Calculations on ZrTi2Si6 [Cmcm, no. 63] (compare: mixture) with PBEsol yield a V_PBEsol of 14.73 Å³/atom and an E_form at the PBEsol level of -0.685 eV atom⁻¹.